Formula & Space group & Method & Remark & Enthalpy of formation [eV atom⁻¹] & experiment \\
\hline
NbB3 & R-3m & PET-OMat-S (machine-learned potential) & - & -0.40 & - \\
trigonal Fe$_{4}$SrBaO$_{8}$ & P-31m & r²SCAN & not the ground state & -2.08 & - \\
Hf2TiSe4Te2 & Cm & r²SCAN+D3(BJ) & - & -1.28 & - \\
monoclinic Al$_{2}$Si$_{2}$O$_{7}$ & P2$_{1}$/c & vdW-DF-cx & doubtful: it includes the strain energy of another functional's geometry & -2.91 & Al2Si2O7 (metakaolinite): formation enthalpy = -792.7 kcal/mol, or -3.125 eV/atom (298 K) \\
monoclinic Al$_{3}$InBP$_{5}$ & Cm & SCAN & doubtful: it includes the strain energy of another functional's geometry & -0.47 & - \\
cubic AlFeOsTi & F-43m & RPA@PBEsol & doubtful: it includes the strain energy of another functional's geometry & -0.47 & - \\
orthorhombic ZnCu$_{2}$GeS$_{3}$Te & Aem2 & r²SCAN & - & -0.45 & - \\
trigonal Mo$_{3}$TiSe$_{2}$Te$_{6}$ & P3m1 & HSE & doubtful: it includes the strain energy of another functional's geometry & -0.52 & - \\
Zr2CoSi3 & P63/mmc & r²SCAN & - & -0.68 & - \\
rhombohedral GaTiCl$_{6}$ & R-3 & r²SCAN & - & -1.48 & - \\
monoclinic HgPb$_{5}$Se$_{6}$ & C2/m & vdW-DF & doubtful: it includes the strain energy of another functional's geometry & -0.54 & - \\
tetragonal HgSnSe$_{2}$ & P4/mmm & DFT-LDA & doubtful: it includes the strain energy of another functional's geometry & -0.28 & - \\
cubic LiNi$_{4}$Sc & F-43m & GGA-PBEsol & - & -0.34 & - \\
orthorhombic Sn$_{2}$CdSe$_{2}$Te & Fmmm & BEEF-vdW & doubtful: it includes the strain energy of another functional's geometry & -0.36 & - \\
rhombohedral InScO$_{3}$ & R-3 & AM05 & - & -2.45 & - \\
monoclinic CuPdRh$_{6}$ & C2/m & HSE & - & 0.06 & - \\